First-principles data

Q: What does r2SCAN give for Ba2 O6 Sn1 Zr1 [Fm-3m, no. 225] (3 GPa)?
A: The frequency of the lowest Γ-point optical mode (negative values denote imaginary frequencies) is 78.19 cm⁻¹, the mean high-frequency relative permittivity is 4.265, the directionally averaged long-wavelength refractive index is 2.065 and the Δn (ne − no) is 0.000.

Task: estimate the PBEsol result for In1 Pt6 Ti1 [P4/mmm, no. 123].
Answer: frequency of the lowest Γ-point optical mode (negative values denote imaginary frequencies) 79.59 cm⁻¹, basal-plane resistivity due to electron-phonon scattering at room temperature 25.42 micro-ohm cm, ρph(300 K) along c 25.43 micro-ohm cm, dimensionless electron–phonon coupling λel-ph 0.219 and electronic MFP λe (T = 300 K) 8.029 nm

Q: What does HSE06 give for As3 Nb4 Rh4 Sb1 [P-43m, no. 215]?
A: The volume per atom is 17.9 Å³/atom.

Task: estimate the PET-OMat-S (machine-learned potential) result for MnCo2AgN [P4/mmm].
Answer: frequency of the lowest Γ-point optical mode (negative values denote imaginary frequencies) 139.6 cm⁻¹

Task: estimate the r2SCAN result for PbCO2Cl [C2/m] (-1% biaxial strain in the (010) plane) (remark: without LO-TO splitting).
Answer: highest-frequency Γ mode without LO–TO splitting 1650 cm⁻¹

Task: estimate the r2SCAN result for Al3 Ga2 Sb5 [I-4m2, no. 119].
Answer: E_f -0.25 eV atom⁻¹

Task: estimate the r2SCAN result for Ag1 Hf5 [P4/mmm, no. 123].
Answer: density ρ 12.93 g cm⁻³, mean nearest-neighbour (NN) spacing 3.062 Å, a 3.164 Å, c-axis length 12.84 Å and average distance from the Ag site to its 12 nearest neighbors 3.059 Å

Q: What does HSE06 give for Cs2MoOCl5 [I4mm]?
A: The E_f is -1.74 eV atom⁻¹.

Task: estimate the r2SCAN+SOC result for Li2ThGeSe4 [P2/m].
Answer: average electron effective mass 0.74 m_e

Q: What does rev-vdW-DF2 give for Hf1 Nb1 Sn1 [I4/mmm, no. 139]?
A: The E_f is -0.20 eV atom⁻¹.

Q: What does vdW-DF-C09 give for C4 Si1 Ta2 Ti1 [P3m1, no. 156]?
A: The near-Fermi-level density of states (DOS, window half-width ≈ 0.2 eV) is 0.285 states/eV per atom.

Task: estimate the rMS-RPBEl result for Li2 Mg1 N2 Zn1 [R3m, no. 160].
Answer: directionally averaged hole effective mass (harmonic mean) 0.415 m_e